First-principles data

Task: estimate the HSE06 result for V_As near the In0.5Ga0.5As/InP(001) interface, with the In0.5Ga0.5As pseudomorphic (d_int = 3.7 Å in In0.5Ga0.5As (interface #1), 1NN shell: 2 Ga, 2 In) (remark: one site in one model; one charge is only metastable; this method missed its lab check).
Answer: Franck–Condon (vertical) charge transition level, +1 → 0, above the In0.5Ga0.5As valence band edge 1.18 eV, E_rel (q: +1 → 0, after the vertical transition) 0.40 eV, Franck–Condon (vertical) charge transition level, 0 → +1, above the In0.5Ga0.5As valence band edge 0.38 eV, E_rel (q: 0 → +1, after the vertical transition) 0.41 eV and offset ΔQ of the potential energy minima in the configuration coordinate diagram, +1/0 6.1 amu^½ Å